DFT results

crystal	symmetry	case	functional	remark	calculated lowest direct bandgap [eV]	measured
trigonal CuScSe2	P3m1	(11-20) surface, 3.9 Å film	r2SCAN+SOC	-	1.609	-
monoclinic TiZr2S6	C2/m	free-standing 2D crystal, 1 layer	DFT (LDA)	-	0.617	-
CsInBr3	Fm-3m	(110) surface, 8.0 Å film	HISS	-	3.224	-
tetragonal Li2HOCl	P4mm	-	HSE06+D3(BJ)	-	7.170	-
tetragonal indium(III) arsenate	I41/amd	(110) surface, 9.7 Å film	HSEsol	-	3.556	-
monoclinic KCl2	C2/m	(010) surface, 10.8 Å film	HSE12	-	3.854	-
Cs2MgCl4	I4/mmm	(100) surface, 12.6 Å film	N12-SX	-	5.525	-
InSnI3	R-3	-	DFT-r2SCAN	-	1.810	-
RbTl2F7	Cmmm	(100) surface, 10.3 Å film	DFT-HSE06	-	4.192	-
monoclinic YCaO2Cl	C2/m	(010) surface, 7.9 Å film	DFT-HSE06	-	4.868	-
monoclinic BiAgBaSe3	P21/m	(010) surface, 4.3 Å film	HISS	-	2.656	-
monoclinic Yb2OS2	P21/c	(010) surface, 13.4 Å film	DFT-r2SCAN	4f levels left out	2.896	-
trigonal silver aluminum diselenide	P3m1	-	HSEsol	-	1.901	AgAlSe2 (chalcopyrite, I-42d): band gap 2.55 eV
tetragonal AlGaIn2Te4	I-42m	(100) surface, 16.6 Å film	DFT-HSE06	doubtful: the cells may differ in a second way, such as a distortion that only some of them made, so their differences needn't come from the stated change	0.745	-
monoclinic ordered Hg0.5Zn0.5S	Cm	-	DFT-HSE06	-	1.516	-
monoclinic copper antimony disulfide	C2/c	(001) surface, 10.6 Å film	DFT (LDA)	doubtful: the gap is so narrow that the bands may be crossed or inverted	0.147	bulk CuSbS2 (phase not stated): smallest direct gap 1.69 eV (4 K, optical absorption)